Simulation summary

Sn₂Si₃ (space group Imm2), under an applied pressure of 6 GPa / GGA-PBEsol / lowest optical phonon at the zone centre (negative if imaginary) 23.14 cm⁻¹
MoPt (space group Pmma), +2.4% shear strain between [010] and [001] / HISS / lowest optical phonon at the zone centre (negative if imaginary) 103.3 cm⁻¹
Cs₃AgTe (space group P6₃/m), under uniaxial strain of -0.5% in the [0001] direction / SevenNet-0 (machine-learned potential) / lowest optical phonon at the zone centre (negative if imaginary) 17.22 cm⁻¹
Cs₂AuCl (space group P4/mmm) / BEEF-vdW / lowest optical phonon at the zone centre (negative if imaginary) 32.51 cm⁻¹